formula, system, method, remark, result
"c-SrTiO3:Nb (Pm-3m) with Nb_Ti on 12.5% of Ti sites, 2.1×10²¹ cm⁻³", "neutral dopants arranged periodically, fixed undoped r2SCAN cell, without spin-orbit interaction", HSE06 on r2SCAN geometries, not checked against measurements, theoretical bandgap of the undoped material 3.307 eV
"S-substituted beta-Ga2O3 (C2/m, O-site fraction 1.11%, dopant concentration 6.3×10²⁰ cm⁻³)", "neutral dopants repeated periodically, site with 3 Ga neighbors of which 1 tetrahedral, r2SCAN lattice constants of the undoped host, SOC neglected", LAK on r2SCAN geometries, not checked against measurements, theoretical bandgap of the undoped material 3.245 eV
Ia-3 In2O3 with 9.5×10²⁰ Mn atoms/cm³ occupying 3.12% of the In positions, "neutral impurity under periodic boundary conditions, site surrounded by 6 O, site-symmetry group 2, cell held at the undoped r2SCAN lattice, without spin-orbit coupling", HSE06 on r2SCAN geometries, not checked against measurements, theoretical bandgap of the undoped material 2.587 eV
"As_Se-substituted γ-InSe (R3m) at an As fraction of 6.25% on the Se site, 1.1×10²¹ cm⁻³", "bulk van der Waals crystal, ordered neutral dopants on the site next to 3 In in the layer's lower half along z, lattice fixed at undoped-host r2SCAN+rVV10 values, 3m site, without spin-orbit coupling", HSE06 on r2SCAN+rVV10 geometries, not checked against measurements, theoretical bandgap of the undoped material 1.119 eV
2H-stacked MoTe2 (P63/mmc) in which arsenic substitutes for 1.56% of the tellurium atoms (impurity density 4.1×10²⁰ cm⁻³), "bulk layered material, ordered neutral dopants, lattice constants fixed at pristine r2SCAN+rVV10 values, SOC neglected", LAK on r2SCAN+rVV10 geometries, not checked against measurements, theoretical bandgap of the undoped material 0.942 eV
α-Ga2O3 (R-3c) containing 2.6×10²¹ cm⁻³ substitutional Si on Ga sites (6.25% site fraction), "neutral dopants arranged periodically, fixed undoped r2SCAN cell, without spin-orbit interaction", r2SCAN, not checked against measurements, theoretical bandgap of the undoped material 3.513 eV
SnO2 (P42/mnm) with I on 2.08% of the O sites (1.1×10²¹ cm⁻³), "periodic array of neutral dopants, at the undoped r2SCAN lattice, site symmetry m, no spin-orbit coupling", TASK on r2SCAN geometries, not checked against measurements, theoretical bandgap of the undoped material 2.653 eV
2H-stacked WS2 (P63/mmc) in which titanium substitutes for 4.17% of the tungsten atoms (impurity density 7.7×10²⁰ cm⁻³), "bulk layered material, ordered neutral dopants, lattice constants fixed at pristine r2SCAN+rVV10 values, SOC neglected", HSE06 on r2SCAN+rVV10 geometries, not checked against measurements, theoretical bandgap of the undoped material 1.576 eV; theoretical gap between occupied and unoccupied bands of the doped supercell at the sampled k-points 0.281 eV
P-4m2 InAlP2 doped with 1.4×10²¹ cm⁻³ Mg (12.5% of the Al sites), "ordered-alloy model without spin-orbit coupling, periodic arrangement of neutral dopant atoms, undoped bulk r2SCAN cell dimensions", LAK on r2SCAN geometries, not checked against measurements, theoretical bandgap of the undoped material 2.322 eV
P63mc ZnO containing 2.6×10²¹ cm⁻³ of Tl_Zn substitutional defects (6.25% of Zn sites), "neutral dopants arranged periodically, fixed undoped r2SCAN cell, without spin-orbit interaction", LAK on r2SCAN geometries, not checked against measurements, theoretical bandgap of the undoped material 1.464 eV
diamond (Fd-3m) with Te on 0.781% of the C sites (1.4×10²¹ cm⁻³), "periodic array of neutral dopants, at the undoped r2SCAN lattice, site symmetry 3m, no spin-orbit coupling", HSE06 on r2SCAN geometries, not checked against measurements, theoretical bandgap of the undoped material 5.295 eV
heavily doped InGaZnO4 (R3m) in which 1.4×10²¹ phosphorus atoms per cm³ replace 11.1% of the gallium atoms, "periodically doped crystal, Ga and Zn segregated by layer, neutral dopants in a Cs configuration, cell held at the pristine r2SCAN size and shape, no spin-orbit interaction", LAK on r2SCAN geometries, not checked against measurements, theoretical bandgap of the undoped material 1.981 eV